w-AlN, Be_Al-Mg_Al associate, charge -1, spin 1/2, about Cs symmetry, nucleus: N with 3 Al at 1.84 to 1.87 Å and 1 Mg at 2.01 Å, 3.38 Å from the atom with the most spin, mean of 2 alike | PBEsol on HSE06 geometries (remark: the sign means little, as η is near 1) | e²Qq/h (¹⁴N): -0.45 MHz